Calculated properties

crystal  space group  case  theory  remark  surface energy [J m⁻²]
Rb2TeO2F4  I4/m, no. 87  (101) facet, 15.3 Å slab  SevenNet-l3i5 (machine-learned potential)  -  0.11
Ti3CrN4  R-3m, no. 166  (11-20) facet, 5.9 Å slab  r2SCAN meta-GGA  doubtful  2.79
Ni8ZnSi2  Immm  (010) surface, 9.3 Å film  PET-OMAD-S (machine-learned potential)  -  2.30
TiGeO4  I-4m2  (100) surface, 5.6 Å film  HSE06 hybrid DFT  -  0.75
Au2Ag  I4/mmm  (001) surface, 12.3 Å film  r²SCAN+SOC  -  0.93
Mg3Y3CuGe2  P-62m, no. 189  (10-10) facet, 12.4 Å slab  WC  doubtful: it includes the strain energy of another functional's geometry  1.42
HfZr3VN5  I4mm, no. 107  (110) facet, 9.0 Å slab  r2SCAN meta-GGA  not the ground state  1.56
Ru3Ir  P-6m2, no. 187  (11-20) facet, 8.1 Å slab  r²SCAN+SOC  doubtful: it includes the strain energy of another functional's geometry  3.62
ordered IrIn0.5Ga0.5  P4/mmm, no. 123  (110) facet, 12.6 Å slab  MACE-MPA-0 (machine-learned potential)  -  1.35
MnFeAs  P-62m  (10-10) surface, 21.4 Å film  HISS  doubtful: it includes the strain energy of another functional's geometry  0.42
Ti4Al5  I4/mmm, no. 139  (110) facet, 18.3 Å slab  r2SCAN meta-GGA  -  1.95
Y3Pt2AuZn3  P-62m  (10-10) surface, 18.9 Å film  OFR2  doubtful: it includes the strain energy of another functional's geometry  1.56